Within HSE06 on r2SCAN geometries, a Zn atom (neighbours O at 1.90, 1.96 and 1.99 Å; H at 1.63 Å; nearest metal Ga at 2.95 Å; 1.63 Å from the defect) at an O vacancy holding one H (charge +1; as H on metal; the missing O was bonded to 3 In and 1 Zn; nearest metals Zn at 1.8 Å, In at 2.2 Å, In at 2.3 Å, In at 2.5 Å and Zn at 3.0 Å) in InGaZnO4 in the amorphous phase (remark: such values missed their lab check; a learned potential made the glass) is found to have a quadrupole coupling C_Q of ⁶⁷Zn of -14.8 MHz and a field-gradient asymmetry η of 0.56.